Calculated properties

Germanium replacing nitrogen (Ge$_\text{N}$) in GaN (net spin moment: 0 μB for charge +5, 1 μB for charge +4, metastable defect configuration for charge +5) was studied in DFT-HSE06 (remark: it has rearranged away from the named sites; the same atoms are lower as another defect; one charge is never the lowest (negative U); an unsure charge correction; one charge would lose its carrier to a band; such values missed their lab check), where its Franck–Condon relaxation energy in charge state +5 after a vertical transition from charge state +4 equals 0.63 eV, its Huang–Rhys factor for lattice relaxation after the charge-state change +4 → +5, evaluated in charge state +5 equals 21, its accepting-mode phonon energy ħΩ for charge state +5, along the +5/+4 configuration coordinate equals 25 meV, its Franck–Condon relaxation energy in charge state +4 after a vertical transition from charge state +5 equals 0.68 eV, its Huang–Rhys factor for lattice relaxation after the charge-state change +5 → +4, evaluated in charge state +4 equals 21 and its accepting-mode phonon energy ħΩ for charge state +4, along the +5/+4 configuration coordinate equals 28 meV.